Calculated properties

We ran r²SCAN on the N_i–N_i defect pair in Rh (Fm-3m) (supercell with 108 lattice sites) and found that its distance between the two nitrogen atoms in the most energetically favorable arrangement found is 4.66 Å.
We ran ωB97X-D3(BJ) on the encounter complex of CuI and N2H4 en route to the oxidative-addition product Cu(NH2)2I in the gas phase (spin-zero state) and found that its interatomic distance for the N–N bond that undergoes cleavage is 1.43 Å, its Mayer bond index of the scissile N–N bond is 1.06, its Cu–N distance for the shorter bond formed in the reaction is 1.98 Å, its MBO of the shorter Cu–N bond formed by the reaction is 0.51, its bond distance d_Cu–N of the longer bond created by the reaction is 2.87 Å and its Mayer bond order (MBO) of the longer Cu–N bond made in the reaction is 0.00.